Computed values

[r2SCAN] Ca3Pd4In2 (C2/m): elastic modulus c46 = 3.6 GPa
[r2SCAN] orthorhombic La₄Pd₃Ag (Pmm2): elastic modulus c44 = 23.1 GPa, elastic modulus c55 = 11.2 GPa, elastic modulus c66 = 18.7 GPa
[r2SCAN] monoclinic PdPtZn (Pm): elastic modulus c46 = 15.7 GPa
[r2SCAN] monoclinic Ag₃SiF₇ (Cm): elastic modulus c44 = 19.9 GPa, elastic modulus c55 = 12.6 GPa, elastic modulus c66 = 12.9 GPa, elastic modulus c15 = 0.4 GPa, elastic modulus c25 = -8.3 GPa, elastic modulus c35 = 3.0 GPa
[r2SCAN] BaZrWN4 (P21/m): elastic modulus c11 = 197 GPa, elastic modulus c12 = 31.9 GPa, elastic modulus c13 = 49.0 GPa, elastic modulus c22 = 116 GPa, elastic modulus c23 = 38.4 GPa, elastic modulus c33 = 166 GPa
[r²SCAN+rVV10] monoclinic Sn₂WO₅ (P2₁/c): elastic modulus c11 = 113 GPa, elastic modulus c12 = 13.1 GPa, elastic modulus c13 = 20.0 GPa, elastic modulus c22 = 44.1 GPa, elastic modulus c23 = 16.4 GPa, elastic modulus c33 = 76.8 GPa
[r2SCAN] triclinic Cu₃Ag (P1̄): elastic modulus c44 = 47.4 GPa, elastic modulus c55 = 54.3 GPa, elastic modulus c66 = 30.2 GPa, elastic modulus c14 = 7.0 GPa, elastic modulus c15 = -12.0 GPa, elastic modulus c16 = 21.4 GPa
[r2SCAN] tetragonal CrFe₂Ir₉ (P4/mmm): elastic modulus c11 = 471 GPa, elastic modulus c12 = 217 GPa, elastic modulus c13 = 225 GPa, elastic modulus c33 = 471 GPa, elastic modulus c44 = 225 GPa, elastic modulus c66 = 232 GPa
[r2SCAN] Ba2AuAl7 (P4mm): elastic modulus c11 = 104 GPa, elastic modulus c12 = 26.4 GPa, elastic modulus c13 = 46.8 GPa, elastic modulus c33 = 97.5 GPa, elastic modulus c44 = 43.7 GPa, elastic modulus c66 = 37.0 GPa
[r2SCAN] monoclinic Ca₂MnN₃ (C2/c): elastic modulus c46 = -7.4 GPa
[r2SCAN] orthorhombic Ta₇B₄C₄ (Immm): elastic modulus c11 = 603 GPa, elastic modulus c12 = 205 GPa, elastic modulus c13 = 163 GPa, elastic modulus c22 = 578 GPa, elastic modulus c23 = 174 GPa, elastic modulus c33 = 625 GPa
[r2SCAN] rhombohedral Pt₃Au₂Ga₂ (R3̄m): elastic modulus c11 = 221 GPa, elastic modulus c12 = 190 GPa, elastic modulus c13 = 126 GPa, elastic modulus c33 = 181 GPa, elastic modulus c44 = 31.9 GPa, elastic modulus c14 = -5.0 GPa